A Ge_{Si}-B_{Si} pair in alpha-quartz silicon(IV) oxide (charge +1, spin 1, about C1 symmetry, nucleus: Si with 4 O at 1.59 to 1.69 Å, 1.69 Å from the atom with the most spin) was studied in DFT-HSE06 (remark: HSE06, which gave the structure, may spread the hole too far; the isotropic part lacks core polarization), where its isotropic ²⁹Si hyperfine coupling a equals 10.8 MHz and its axial ²⁹Si hyperfine coupling b (A∥ = a + 2b) equals -0.40 MHz.